Computed values

[r²SCAN] PtInTe [Pca21]: states at the Fermi level = 0.58 per eV per atom
[r²SCAN+rVV10] KNa2Tl3Br6 [C2/m, #12]: energy above hull = 32 meV/atom, cohesive energy = 2.97 eV/atom, density = 5.06 g/cm³, formation energy with spin-orbit coupling = -1.332 eV/atom
[r²SCAN+U] Na9Co2O7 [Pca21, #29]: energy of formation = -1.44 eV/atom
[r²SCAN+U] BaPuO4 [Pbcm, #57]: net moment = 0.33 μB/atom
[HSE06] Rb4CuCo2O7 [P-1, #2]: calculated least direct gap = 2.84 eV
[r²SCAN] Ti3PtC2 [P63/mmc]: states at the Fermi level = 0.58 per eV per atom
[r²SCAN+rVV10] ordered Cs0.5K1.5O [Pn-3m, #224]: nearest neighbours (Cs–O) = 2.84 Å, nearest neighbours (K–O) = 2.84 Å
[r²SCAN] Li2MnTiSe4 [P2/m, #10]: mean Bader charge (Li) = 0.90 e, mean Bader charge (Mn) = 1.20 e, mean Bader charge (Ti) = 1.74 e, mean Bader charge (Se) = -1.19 e
[HSE06] MgMnGa4Se8 [C2, #5]: calculated least direct gap = 2.83 eV
[r²SCAN] Ba2LaAu [P4mm, #99]: net moment = 0.17 μB/atom
[r²SCAN+rVV10] InTe [Fm-3m]: mean interband ε2 from 800 to 2500 nm = 0.00
[r²SCAN with spin–orbit coupling] BaCeCrN4 [P21/m]: r2SCAN gap with the coupling = 1.32 eV
[r²SCAN] MnRhP [Pnma, #62]: states at the Fermi level per eV per atom of its element (Mn 3d) = 0.42, states at the Fermi level per eV per atom of its element (Rh 4d) = 0.37, states at the Fermi level per eV per atom of its element (P 3p) = 0.19
[r²SCAN] Ca2Ni4SnAs3 [P-4m2, #115]: states at Fermi level with spin-orbit coupling = 0.58 per eV per atom
[r²SCAN] Mg2Rh2PdZn5 [P4/mbm, #127]: mean Bader basin volume (Mg) = 6.2 Å³, mean Bader basin volume (Rh) = 22.6 Å³, mean Bader basin volume (Pd) = 20.2 Å³, mean Bader basin volume (Zn) = 15.3 Å³
[r²SCAN+rVV10] NbS4 [C2/c]: elastic constant (C46) = -4.2 GPa
[r²SCAN shifted to the HSE06 gap with spin–orbit coupling] K4TlBr5 [Immm]: refractive index at long wavelengths = 1.75, electronic permittivity = 3.06, refractive index at 589 nm = 1.80, birefringence at long wavelengths = 0.033, birefringence at 589 nm = 0.049, Abbe number = 21
[r²SCAN] AgTeF6 [P-31c, #163]: electrons per atom (filled shells, F 2p) = 5.5, band centre from the Fermi level (filled shells, F 2p) = -5.09 eV
[r²SCAN+U+rVV10] Cu3NiCl8 [C2/m, #12]: net moment = 0.00 μB/atom
[r²SCAN+rVV10] ZrTeS [P3m1, #156]: interband onset = 0.47 eV, plasmonic quality −ε1/ε2 at 633 nm = 0.06, sunlight absorbed by an opaque piece = 59 %, daylight through a 10 nm film = 50 %, width of hyperbolic range = 0.00 eV, mean interband ε2 from 800 to 2500 nm = 10
[r²SCAN] ordered RhIn0.25Ga0.75 [I4/mmm, #139]: nearest neighbours (Rh–Ga) = 2.59 Å, nearest neighbours (Rh–In) = 2.71 Å
[r²SCAN] Ni6In2AlSn3 [Pmm2, #25]: reflectance (450 nm) = 38 %, reflectance (550 nm) = 47 %, reflectance (633 nm) = 63 %, reflectance (650 nm) = 64 %
[r²SCAN+rVV10 shifted to the HSE06 gap] AgCu2ThCl8 [P-1, #2]: calculated onset above band gap = 0.00 eV, onset of direct absorption at 10 per μm = 1.06 eV, direct absorption at 589 nm = 0.65 per μm, efficiency of an ideal solar cell 0.5 μm thick by direct absorption = 24.3 %
[r²SCAN+rVV10] Sr5Bi2OS [P4/mmm, #123]: mean Bader charge (Sr) = 1.43 e, mean Bader charge (Bi) = -2.00 e, mean Bader charge (O) = -1.54 e, mean Bader charge (S) = -1.59 e
[r²SCAN] LaPt2Zn3 [P6/mmm]: unscreened plasma energy of free electrons = 5.94 eV, least unscreened plasma energy over polarisations = 4.29 eV, lowest plasmon = 12.09 eV, plasmonic quality −ε1/ε2 at 633 nm = 0.91, sunlight absorbed by an opaque piece = 33 %, daylight through a 10 nm film = 45 %
[r²SCAN] ordered In0.5Ga3.5Sn [Cmmm, #65]: field gradient Vzz (In) = 6.86 ×10²¹ V/m², field gradient's asymmetry (In) = 0.20, quadrupole coupling size (In) = 128 MHz, highest NQR line (In) = 21.3 MHz, field gradient Vzz (Sn) = 2.57 ×10²¹ V/m², field gradient's asymmetry (Sn) = 0.63
[r²SCAN+rVV10] C12H21NO2 [P-1, #2]: hole mass (at 25° from [110]) = 31 m_e, hole mass (at 4° from [1−10]) = 45 m_e
[r²SCAN] TiMnNi2Ir2Al2 [P-4m2, #115]: energy of formation = -0.76 eV/atom
[r²SCAN] HfNbO4 [Cmmm, #65]: elastic constant (C11) = 461 GPa, elastic constant (C12) = 28.2 GPa, elastic constant (C13) = 179 GPa, elastic constant (C22) = 430 GPa, elastic constant (C23) = 200 GPa, elastic constant (C33) = 375 GPa
[r²SCAN] V8Cr2Mn [C2/m, #12]: net moment = 0.17 μB/atom
[r²SCAN+U] K2UBrCl6 [P1, #1]: nearest neighbours (U–Cl) = 2.51 Å, nearest neighbours (K–Br) = 3.09 Å
[r²SCAN] V3W3Si2 [R32]: plasma frequency = 3.32 eV, rms Fermi velocity = 3.95 ×10⁵ m/s, resistivity times mean free path = 18.0 ×10⁻¹⁶ Ω m², lowest plasma frequency = 3.29 eV, highest plasma frequency = 3.38 eV, resistivity times mean free path along best axis = 17.6 ×10⁻¹⁶ Ω m²